Calculated properties

We ran r2SCAN on intermetallic Sc₃NiGa₃ (C2/m) and found that its nearest-neighbour bond length d(Ni–Ga) is 2.35 Å, its d_NN(Ga–Ga) is 2.51 Å and its nearest-neighbour bond length d(Sc–Ga) is 2.82 Å.
When CdMnH2F8 (C2/m) is calculated with HSE06, the computed direct band gap is 5.26 eV.
We ran r2SCAN on intermetallic NbVMo₂ (Fm3̄m) and found that its unscreened plasma energy of the conduction electrons is 7.74 eV, its energy of the lowest plasmon mode is 11.14 eV, its plasmonic FOM (−Re ε/Im ε) at 633 nm is 0.01, its total solar absorptance of an opaque surface is 32 %, its T_vis of a 10 nm film is 14 % and its absorptive part ε_2 of the interband dielectric function averaged from 800 to 2500 nm is 38.
When Fr₂ScBr₅ (francium scandium bromide) (P4/mmm) is calculated with r2SCAN, the r²SCAN energy gap without spin-orbit interaction is 3.12 eV.
When La3Ag2Au (Cmmm) is calculated with r2SCAN, the Re(ε) at 633 nm is -3.1 and the optical dielectric constant (imaginary part, 633 nm) is 14.
We ran r2SCAN+U on Ba₆UO₈ (barium uranium oxide) (Fm3̄m) and found that its number of interstitial electrons per formula unit is 0.06.
When Na₂CrSnBr₆ (sodium chromium tin bromide) (P1) is calculated with r2SCAN+U+rVV10, the atomic volume is 29.1 Å³ per atom.
When LiGaVO4 (C2/m) is calculated with r2SCAN+U, the conduction-band density-of-states effective mass is 1.9 m₀, the effective DOS N_c (T = 300 K) is 6.8e+19 cm^-3, the energy offset of the next same-spin conduction band is 0.19 eV, the exchange splitting between the conduction band minima of the two spin channels is 0.63 eV, the hole effective mass is 3.3 m₀ and the hole DOS effective mass is 3.9 m₀.
When C₉H₁₅NO₇ (P2₁) is calculated with r2SCAN+rVV10, the hole band mass in a direction inclined at 2° to [100] is 3.6 m₀, the hole effective mass along the b axis is 5.6 m₀ and the hole eff. mass (2° from ab-plane normal) is 13 m₀.
We ran r2SCAN on Sr2Ag2Au4Al (I4/mmm) and found that its imaginary part of the interband dielectric function at 0.5 eV is 28, its imaginary part of the interband dielectric function at 0.75 eV is 40, its imaginary part of the interband dielectric function at 1 eV is 34, its imaginary part of the interband dielectric function at 1.25 eV is 22, its imaginary part of the interband dielectric function at 1.5 eV is 17 and its imaginary part of the interband dielectric function at 2 eV is 14.
When La3NiSn7 (Amm2) is calculated with r2SCAN, the ΔE_f is -0.66 eV per atom.
We ran r2SCAN shifted to the HSE06 gap on Sc₂(CN₂)₃ (scandium carbodiimide) (R3̄c) and found that its direct absorption onset at α = 1 μm⁻¹ is 4.71 eV, its computed onset energy in excess of the band gap E_g is 0.04 eV, its direct absorption onset at α = 10 μm⁻¹ is 4.71 eV, its α_dir(589 nm) is 0.00 per μm and its ideal solar cell efficiency for a 0.5 μm thick absorber with direct absorption only is 0.0 %.
We ran r2SCAN on Ac₂IF₅ (Immm) and found that its effective hole mass parallel to a is 0.47 m₀ and its hole effective mass along the c axis is 35 m₀.
We ran r2SCAN on PdGaCrO₆ (palladium gallium chromium oxide) (P4₂nm) and found that its Pd 4d orbital occupancy per atom is 7.8, its palladium 4d band centre (filled states only, valence band top at zero) is -4.10 eV, its Ga 4s orbital occupancy per atom is 0.5, its gallium 4s band centre (filled states only, valence band top at zero) is -6.34 eV, its Ga 4p orbital occupancy per atom is 0.7 and its gallium 4p band centre (filled states only, valence band top at zero) is -4.60 eV.
When intermetallic Sc₄Ni₃Cu₂ (C2/m) is calculated with r2SCAN, the Fermi-level DOS projected onto Sc 3d orbitals (per eV per Sc atom) is 0.77, the Fermi-level DOS projected onto Ni 3d orbitals (per eV per Ni atom) is 0.42 and the Fermi-level DOS projected onto Cu 3d orbitals (per eV per Cu atom) is 0.11.
When BaPtO₂ (barium platinum oxide) (Cmcm) is calculated with r2SCAN (remark: elastically unstable), the elastic modulus c11 is 117 GPa, the elastic modulus c12 is 60.3 GPa, the elastic modulus c13 is 14.7 GPa, the elastic modulus c22 is 152 GPa, the elastic modulus c23 is 43.3 GPa and the elastic modulus c33 is 97.0 GPa.
When BaAuZn2P (I4mm) is calculated with r2SCAN, the atomic volume is 21.3 Å³ per atom.
We ran r2SCAN+U on CsCeBr4 (Cmcm) and found that its Cs 5p orbital occupancy per atom is 6.0, its cesium 5p band centre (filled states only, valence band top at zero) is -7.53 eV, its Ce 5d orbital occupancy per atom is 1.6, its Ce 4f orbital occupancy per atom is 1.2, its cerium 4f band centre (filled states only, valence band top at zero) is -0.14 eV and its Br 4p orbital occupancy per atom is 5.5.
We ran HSE06 on C₇H₁₂O₄ (C2) and found that its computed VBM–CBM gap is 5.87 eV.
When Rb₂Co₂PaO₆ (rubidium cobalt protactinium oxide) (Cm) is calculated with r2SCAN+U, the hole effective mass along the b axis is 1.6 m₀ and the hole band mass in a direction inclined at 3° to [100] is 13 m₀.
We ran r2SCAN on intermetallic TiTa₃Cr₈ (R3m) and found that its total DOS at the Fermi energy calculated with SOC is 0.66 per eV per atom and its E_coh (SOC) is 4.54 eV per atom.
When LaTeF (P-6m2) is calculated with r2SCAN, the energy above the hull (EAH) is 0.0 meV per atom, the cohesive energy (E_coh) is 5.43 eV per atom, the crystallographic density D_x is 6.48 g/cm3 and the heat of formation with spin-orbit effects included is -3.066 eV per atom.
When Ta4CSe5 (C2/m) is calculated with r2SCAN, the Re(ε) at 633 nm is 7.2 and the optical dielectric constant (imaginary part, 633 nm) is 15.
When YZn2Ge2 (Cmcm) is calculated with r2SCAN, the Fermi-level DOS projected onto Y 4d orbitals (per eV per Y atom) is 0.45, the Fermi-level DOS projected onto Zn 3d orbitals (per eV per Zn atom) is 0.005, the Fermi-level DOS projected onto Ge 4s orbitals (per eV per Ge atom) is 0.020 and the Fermi-level DOS projected onto Ge 4p orbitals (per eV per Ge atom) is 0.28.
We ran r2SCAN on Y₂Pt₃GaGe₄ (yttrium platinum gallium germanide) (P4̄m2) and found that its ΔE_f is -0.84 eV per atom.
We ran r2SCAN on FeZr2S4 (Cm) and found that its hole mass 18° off the bc-plane normal is 0.48 m₀, its m_h at 18° to [001] is 1.7 m₀ and its hole effective mass along the b axis is 4.9 m₀.
When ZrWMoO₈ (zirconium tungstomolybdate) (P3m1) is calculated with r2SCAN+rVV10, the average partial charge on zirconium by Bader partitioning is 2.80 e, the average partial charge on tungsten by Bader partitioning is 2.99 e, the average partial charge on molybdenum by Bader partitioning is 2.77 e and the average partial charge on oxygen by Bader partitioning is -1.07 e.
We ran r2SCAN+rVV10 shifted to the HSE06 gap on Rb₇H₅S (Cmcm) and found that its RI at 589 nm (along a) is 1.73, its n (E ∥ b, λ = 589 nm) is 1.76 and its c-axis refractive index at 589 nm is 1.74.
We ran r2SCAN on Mg₂Au₅Ge (magnesium gold germanide) (Cmmm) and found that its unscreened plasma energy of the conduction electrons is 6.93 eV, its smallest principal Drude plasma energy ħω_p is 6.27 eV, its plasmonic FOM (−Re ε/Im ε) at 633 nm is 1.3, its total solar absorptance of an opaque surface is 21 %, its T_vis of a 10 nm film is 23 % and its width of the photon-energy range with hyperbolic dispersion is 0.00 eV.
When YNb₂Si₂ (yttrium niobium silicide) (I4/mmm) is calculated with r2SCAN, the modulus of elasticity in shear is 50.8 GPa, the Young's modulus E is 136 GPa, the Poisson ratio (ν) is 0.34, the crystallographic density D_x is 5.83 g/cm3, the K is 137 GPa and the universal anisotropy index (5G_V/G_R + K_V/K_R − 6) is 11.
When PuRb₂HCl₆ (P1̄) is calculated with HSE06, the computed VBM–CBM gap is 3.65 eV.
We ran r2SCAN on La₂Rh₄GaGe₃ (lanthanum rhodium gallium germanide) (P4̄m2) and found that its La-site V_zz is 3.50 ×10²¹ V/m², its EFG asymmetry parameter η at the La site is 0.22, its magnitude of the La quadrupole coupling constant is 17.4 MHz, its highest NQR transition frequency for La is 3.72 MHz, its Ga-site V_zz is -2.70 ×10²¹ V/m² and its EFG asymmetry parameter η at the Ga site is 0.00.